First-principles data

rhombohedral Pd3Bi2S2 [R-3m, #166] by GGA-PBEsol → lattice parameter a 6.051 Å, lattice constant c 13.39 Å, mass per unit volume 9.401 g/cm³, average nearest-neighbor distance 2.487 Å, shortest Bi nearest-neighbour distance 2.834 Å, maximum first-shell bond length around bismuth 3.025 Å
tetragonal BaCaTi2O6 [P4/mmm, #123], ε_biax = +4.5% in the (110) plane by MACE-MPA-0 (machine-learned potential) → E_strained − E_unstrained 49.83 meV per atom, mean biaxial stress (tension positive) 13.14 GPa